When AlGaMn₄C₂ (P6̄m2) is calculated with r2SCAN, the intensity reflection coefficient at 450 nm is 46 %, the intensity reflection coefficient at 550 nm is 57 %, the intensity reflection coefficient at 633 nm is 53 % and the intensity reflection coefficient at 650 nm is 52 %.

When In₂AgBaGe (I4mm) is calculated with r2SCAN, the intensity reflection coefficient at 450 nm is 60 %, the intensity reflection coefficient at 550 nm is 61 %, the intensity reflection coefficient at 633 nm is 59 % and the intensity reflection coefficient at 650 nm is 58 %.

We ran r²SCAN+rVV10 on LaCaSeS (R3m) and found that its intensity reflection coefficient at 450 nm is 10 %, its intensity reflection coefficient at 550 nm is 14 %, its intensity reflection coefficient at 633 nm is 11 % and its intensity reflection coefficient at 650 nm is 9 %.

We ran r2SCAN on RuNi₂Sc₃ (P4/mmm) and found that its intensity reflection coefficient at 450 nm is 39 %, its intensity reflection coefficient at 550 nm is 36 %, its intensity reflection coefficient at 633 nm is 47 % and its intensity reflection coefficient at 650 nm is 49 %.